DFT results

Task: estimate the HSE06 result for an Al substitutional adjacent to a B substitutional in diamond cubic elemental silicon.
Answer: pairing energy (Fermi level in the middle of the gap, positive = bound) -0.27 eV and pairing energy (Fermi level at the conduction band minimum, positive = bound) -0.27 eV

Q: What does r2SCAN give for Mg2AgAu (P4/mmm)?
A: The highest pure quadrupole resonance frequency of gold is 17.6 MHz.